Computed values

According to r2SCAN meta-GGA, monoclinic Ti₂Pd₃Au₆ [#12] has a real relative permittivity (n² − k²) at 633 nm of 11 and an Im(ε) at 633 nm of 25. At the r²SCAN+rVV10 level, La2FeCo [R3m] shows a real relative permittivity (n² − k²) at 633 nm of 1.3 and an Im(ε) at 633 nm of 25. At the r²SCAN+rVV10 level, In5GaBi2 [Pbam] shows a real relative permittivity (n² − k²) at 633 nm of -38 and an Im(ε) at 633 nm of 29. According to r2SCAN meta-GGA, hexagonal Mg₂Co₃Si [#194] has a real relative permittivity (n² − k²) at 633 nm of -5.8 and an Im(ε) at 633 nm of 22.